Calculated properties

compound, space group, functional, result, observed
RuAlSi2P5, P1, r²SCAN, mass density 3.68 g/cm^3; crystal binding energy relative to isolated atoms 4.44 eV per atom, -
InCuSe2, C2/c, r2SCAN+rVV10, mass density 5.63 g/cm^3; ΔE vs. competing phases 81 meV/atom; crystal binding energy relative to isolated atoms 3.50 eV per atom, "InCuSe2 (I-42d): cohesive energy 3.239 eV per atom (mass spectrometry); InCuSe2 (chalcopyrite, I-42d): density 5.77 g/cm³"
TaIrO4, P-421m, r²SCAN, mass density 10.69 g/cm^3; ΔE vs. competing phases 84 meV/atom; crystal binding energy relative to isolated atoms 6.48 eV per atom, -
Al2Te2Se, Cmc21, optB88-vdW, mass density 4.24 g/cm^3; ΔE vs. competing phases 28 meV/atom, -
Sc4LaGeN3, Cmcm, r²SCAN, mass density 4.90 g/cm^3; crystal binding energy relative to isolated atoms 5.95 eV per atom; density of states at the Fermi energy 0.329 per eV per atom, -
Mo14Rb4N21, P-6, r²SCAN, mass density 6.57 g/cm^3; ΔE vs. competing phases 61 meV/atom; crystal binding energy relative to isolated atoms 5.19 eV per atom; density of states at the Fermi energy 0.34 per eV per atom, -
Sr3CdB8S16, P2, r²SCAN, mass density 3.01 g/cm^3; ΔE vs. competing phases 26 meV/atom; crystal binding energy relative to isolated atoms 4.63 eV per atom, -
ReTa7Cs8Si8S40, P1, HSEsol, mass density 4.05 g/cm^3, -
Ni4Al7Se2, P-3m1, r²SCAN, mass density 4.49 g/cm^3; ΔE vs. competing phases 126 meV/atom; crystal binding energy relative to isolated atoms 4.37 eV per atom; density of states at the Fermi energy 0.36 per eV per atom, -
Pt2CsSe3, R-3m, r2SCAN+rVV10, mass density 7.55 g/cm^3; ΔE vs. competing phases -33 meV/atom; crystal binding energy relative to isolated atoms 4.28 eV per atom, -
Y3B12Se2, I4/mmm, r²SCAN, mass density 4.10 g/cm^3; crystal binding energy relative to isolated atoms 6.03 eV per atom; density of states at the Fermi energy 0.15 per eV per atom, -
Th8C7O, Fm-3m, r²SCAN, mass density 10.68 g/cm^3; crystal binding energy relative to isolated atoms 7.26 eV per atom; density of states at the Fermi energy 0.406 per eV per atom, -
Cr2Mg3F12, P21212, r²SCAN, mass density 3.53 g/cm^3; ΔE vs. competing phases 40 meV/atom; crystal binding energy relative to isolated atoms 4.78 eV per atom, -
TaAl3N4, P63mc, r²SCAN, mass density 6.27 g/cm^3; ΔE vs. competing phases 173 meV/atom; crystal binding energy relative to isolated atoms 6.13 eV per atom, -
Nb2TaN3, P-62m, r²SCAN, mass density 10.44 g/cm^3; crystal binding energy relative to isolated atoms 7.20 eV per atom; density of states at the Fermi energy 0.041 per eV per atom, -
V3RhS4, C2/m, r²SCAN, mass density 5.15 g/cm^3; ΔE vs. competing phases 125 meV/atom; crystal binding energy relative to isolated atoms 4.93 eV per atom, -
Nb4Ba3O12, Im-3m, r²SCAN, mass density 6.09 g/cm^3; ΔE vs. competing phases 11 meV/atom; crystal binding energy relative to isolated atoms 6.58 eV per atom; density of states at the Fermi energy 0.20 per eV per atom, -
GaIn3N4, P63mc, r²SCAN, mass density 6.75 g/cm^3; ΔE vs. competing phases 21 meV/atom; crystal binding energy relative to isolated atoms 3.85 eV per atom, -
Li3La3RuPd2, P-62m, BEEF-vdW, mass density 6.17 g/cm^3; density of states at the Fermi energy 0.61 per eV per atom, -
Ti4ScN4, I4/m, r²SCAN, mass density 4.94 g/cm^3; ΔE vs. competing phases 38 meV/atom; crystal binding energy relative to isolated atoms 6.48 eV per atom; density of states at the Fermi energy 0.32 per eV per atom, -
GdIn17Se9S9, P3m1, r2SCAN+rVV10, mass density 4.52 g/cm^3; ΔE vs. competing phases 198 meV/atom; crystal binding energy relative to isolated atoms 3.40 eV per atom, -
TiSiO4, Cmmm, r2SCAN+rVV10, mass density 4.28 g/cm^3; crystal binding energy relative to isolated atoms 6.63 eV per atom, -
Cr2Si, I4/mmm, revTPSS, mass density 6.50 g/cm^3; density of states at the Fermi energy 0.60 per eV per atom, -
CaGeAs, P21/m, r2SCAN+rVV10, mass density 4.27 g/cm^3; crystal binding energy relative to isolated atoms 3.87 eV per atom; density of states at the Fermi energy 0.29 per eV per atom, -